DFT results

formula, space group, system, functional, remark, E_vac − E_F [eV]
RhGe, -, "(100)-cut slab, approximately 9 Å thick", GGA-PBEsol, -, 4.73
Pb₂CGe (112̄0), R3m, 8.1 Å slab, GGA-PBEsol, "doubtful: the cells may differ in a second way, such as a distortion that only some of them made, so their differences needn't come from the stated change", 3.87
AlCuCo (110), F4̄3m, 5.9 Å slab, GGA-PBE, doubtful, 4.44
AuO₂ (001), I4₁/amd, 9.5 Å slab, GGA-PBEsol, -, 6.49
Td-IrTaTe₄, -, "2D sheet, 1 ML", DFT-LDA, -, 4.65
VO2, -, "(100) film, about 9 Å thick", RPBE, -, 5.76
marcasite FeTe2, Pnnm, "(010) surface, 6.3 Å film", GGA-PBE, doubtful, 4.76
B2 MnV (110), -, 6.0 Å slab, DFT-LDA, doubtful, 5.08
AuAg (101), P4/mmm, 11.7 Å slab, GGA-PBE, -, 4.86
TaVNbWO8, Imm2, "(100) surface, 10.0 Å film", WC, -, 3.91
MnFe (101), P4/mmm, 4.0 Å slab, GGA-PBEsol, doubtful, 5.18
Y2ScGaN4, Cm, "(010) surface, 4.9 Å film", r2SCAN meta-GGA, -, 3.76
LaH₂, -, "(111)-cut slab, approximately 10 Å thick", GGA-PBEsol, -, 2.68
MnPSe₃, C2/m, "2D sheet, layer count 2", rev-vdW-DF2, -, 5.00
Ni3Sn4, C2/m, "(001) surface, 10.2 Å film", DFT-LDA, -, 4.35
AlCuNi (112̄0), P3m1, 6.7 Å slab, GGA-PBEsol, -, 4.50
Pd, -, "(101̄0)-cut slab, approximately 14 Å thick", PW91, -, 5.25
ordered Sn₀.₅Ge₀.₂₅Si₀.₂₅, -, "(010)-cut slab, thickness t ≈ 8 Å (ordered-cell indices), C substitution at the outermost Ge sites", DFT-LDA, -, 4.40
MoB₂ (101̄0), P6₃/mmc, 7.6 Å slab, GGA-PBEsol, -, 4.45
WC-type MoP (112̄0), -, 6.5 Å slab, PW91, -, 4.61
alpha-HgNa (001), -, 8.0 Å slab, GGA-PBE, -, 2.96
NiH, -, "(001)-cut slab, approximately 7 Å thick", AM05, -, 4.85
IrPtSi2, P21/m, "(010) surface, 7.1 Å film", DFT-LDA, -, 4.96
HfZrN2, P-6m2, "(11-20) surface, 6.3 Å film", optB88-vdW, -, 3.96